First-principles data

At the HSE06+D3 level, monoclinic C34H16 (space group P21/c) (-0.75% biaxial strain in the (001) plane) shows a theoretical electronic band gap of 2.0 eV.

At the LDA level, Fe2P2N3Br3 (space group P1) shows a largest atomic spin magnetic moment of 3.014 μ_B.

At the r²SCAN+D3(BJ) level, HfTa2Pt2S10 (space group C2/m) (at 3 GPa) shows a lattice parameter along the a axis of 12.55 Å, a cell length b of 3.451 Å, a c lattice constant of 13.05 Å, a D_calc of 7.378 g/cm^3, a nearest-neighbor distance averaged over all atoms of 2.399 Å and a shortest Ta nearest-neighbour distance of 2.396 Å.

At the mBEEF level, Hg2CuTi-type Ti2FeGa shows an electronic density of states near the Fermi level (within about 0.2 eV) of 1.655 states/eV per atom and an average Fermi velocity of 1.534 10⁵ m/s.

At the PET-OMat-S (machine-learned potential) level, hexagonal PrPtPdGa (space group P63mc) shows a lowest q = 0 optical phonon frequency ν_opt (minus sign if imaginary) of 50.42 cm^-1.

At the LDA level, trigonal Ir5Ni2Si2Ge2 (space group P3m1) shows an electronic density of states near the Fermi level (within about 0.4 eV) of 0.716 states/eV per atom.

At the GLLB-SC level, monoclinic C6H8N8O8 (space group C2/m) (at 6 GPa) shows a theoretical electronic band gap of 1.2 eV.

According to r2SCAN, tetragonal ZrScTi2Ni8Al4 (space group I4/mmm) has an electronic density of states near the Fermi level (within about 0.4 eV) of 0.670 states/eV per atom.

At the MACE-MPA-0 (machine-learned potential) level, triclinic CuAlSTe (space group P1) shows a G_VRH of 20.76 GPa, a Young's modulus (Voigt–Reuss–Hill average) of 55.17 GPa, an ω_max(Γ) of the simulation cell of 417.3 cm^-1, an E − E(I212121 ordering) of 30.38 meV atom⁻¹, a νH of 0.329 and a longitudinal sound velocity vl (polycrystalline) of 4.272 km/s.

At the r²SCAN+D3(BJ) level, orthorhombic thiocarbamide (CH4N2S) (space group P21212) (at 0.5 GPa) (remark: doubtful) shows a lattice parameter along the a axis of 3.867 Å.

According to rVV10, bromoform (CHBr3) (space group P63) (at 1.5 GPa) (remark: without LO-TO splitting) has a highest optical phonon frequency at Γ of 3074 cm^-1.

According to LDA, GaGeTe3 (space group P-31m) (remark: doubtful: it includes the strain energy of another functional's geometry) has a heat of formation of -0.1 eV/atom.

According to SevenNet-0 (machine-learned potential), monoclinic Pt3Au8 (space group C2/m) has a heat of formation of 0.0 eV/atom.

According to r2SCAN, hexagonal Cr4AuGeC2 (space group P-6m2) has an electronic density of states near the Fermi level (within about 0.2 eV) of 0.872 states/eV per atom, a G_VRH of 86.19 GPa, a Young's modulus (Voigt–Reuss–Hill average) of 228.3 GPa, a second-order elastic constant C11 of 348.0 GPa, a second-order elastic constant C12 of 144.3 GPa and a second-order elastic constant C13 of 154.9 GPa.

At the HSE06 level, tetragonal Tl2SnH5F (space group I4mm) shows a theoretical direct band gap of 2.494 eV and a median optical transition energy of 6.261 eV.

According to HISS, HfTiCo2B6 (space group C2/m) (at 10 GPa) has an electronic density of states near the Fermi level (within about 0.4 eV) of 0.118 states/eV per atom.